Calculated properties

When an O atom (bonded to 3 Ga and 1 Zn at 1.95 to 2.09 Å) in a-GaZnO (Ga:Zn = 2:1) (quenched structure 5, no defects) is calculated with r2SCAN with semicore states (remark: such values missed their lab check; a learned potential made the glass), the nuclear quadrupole coupling constant C_Q of ¹⁷O is 1.92 MHz. We ran HSE06 on r2SCAN geometries on an O atom (bonded to 1 Ga and 3 Zn; 3.48 Å from the defect) at interstitial H (charge -1; as H on metal; nearest metals Zn at 1.6 Å, Zn at 2.0 Å, Zn at 3.2 Å, Ga at 3.2 Å and Zn at 3.5 Å) in a-GaZnO (Ga:Zn = 1:1) (remark: such values missed their lab check; a learned potential made the glass; usually not the lowest form at this charge) and found that its nuclear quadrupole coupling constant C_Q of ¹⁷O is -2.50 MHz. We ran r2SCAN meta-GGA on an O atom (bonded to 3 In; 3.36 Å from the defect) at interstitial H (charge -1; as a hydroxyl; nearest metals In at 2.5 Å, In at 2.5 Å, In at 2.6 Å, In at 2.9 Å and In at 2.9 Å) in a-InZnO (In:Zn = 5:1) (remark: such values missed their lab check; a learned potential made the glass; the structure isn't a minimum in HSE06; it may ionize in a larger cell; metals trap two of the electrons, and in HSE06 such forms are almost never as stable as charge +1; includes a lasting rearrangement of the glass) and found that its nuclear quadrupole coupling constant C_Q of ¹⁷O is 5.55 MHz and its quadrupolar asymmetry is 0.67. When an O atom (bonded to 2 In and 2 Ga; 2.80 Å from the defect) at an O vacancy holding one H (charge +1; as H on metal; the missing O was bonded to 2 In and 1 Ga; nearest metals Ga at 1.7 Å, In at 2.1 Å, In at 2.3 Å, Ga at 3.4 Å and Ga at 3.5 Å) in a-InGaO (In:Ga = 1:2) is calculated with HSE06 on r2SCAN geometries (remark: such values missed their lab check; a learned potential made the glass), the nuclear quadrupole coupling constant C_Q of ¹⁷O is 4.66 MHz. We ran r2SCAN meta-GGA on an O atom (bonded to 2 Ga and 1 Zn; 3.23 Å from the defect) at an O vacancy (charge +2; the missing O was bonded to 2 Ga and 2 Zn; nearest metals Ga at 2.0 Å, Zn at 2.4 Å, Ga at 2.8 Å, Zn at 2.9 Å and Zn at 3.3 Å) in amorphous In-Ga-Zn oxide (In:Ga:Zn = 1:4:1) (remark: such values missed their lab check; a learned potential made the glass) and found that its nuclear quadrupole coupling constant C_Q of ¹⁷O is 4.03 MHz and its quadrupolar asymmetry is 0.42. We ran LAK on r2SCAN geometries on an O atom (bonded to 3 In and 1 Ga; 3.61 Å from the defect) at an O vacancy with one H 2.3 Å away (charge -1; as H on metal; the missing O was bonded to 3 In and 1 Ga; the metals nearest to the vacant site are In at 1.9 Å, In at 1.9 Å, Ga at 2.1 Å, In at 2.6 Å and Ga at 3.6 Å) in amorphous InGaZnO4 (remark: such values missed their lab check; a learned potential made the glass; it may ionize in a larger cell; metals trap two of the electrons, and in HSE06 such forms are almost never as stable as charge +1) and found that its nuclear quadrupole coupling constant C_Q of ¹⁷O is -2.40 MHz. When an O atom (bonded to 1 In and 3 Ga; 2.66 Å from the defect) at an O vacancy holding two H (charge +2; as one H on metal and a hydroxyl; the missing O was bonded to 1 In and 2 Ga; nearest metals Ga at 2.0 Å, Ga at 2.1 Å, In at 2.4 Å, In at 3.0 Å and Ga at 3.7 Å) in amorphous In-Ga oxide (In:Ga = 2:1) is calculated with LAK on r2SCAN geometries (remark: such values missed their lab check; a learned potential made the glass), the nuclear quadrupole coupling constant C_Q of ¹⁷O is 2.08 MHz. When an O atom (bonded to 2 In, 1 Ga and 1 Zn at 1.97 to 2.21 Å) in In-Ga-Zn oxide (amorphous, 2:3:1 metal atomic ratio) (quenched structure 3, no defects) is calculated with r2SCAN with semicore states (remark: such values missed their lab check; a learned potential made the glass; the sign means little, as η is near 1), the nuclear quadrupole coupling constant C_Q of ¹⁷O is -1.82 MHz.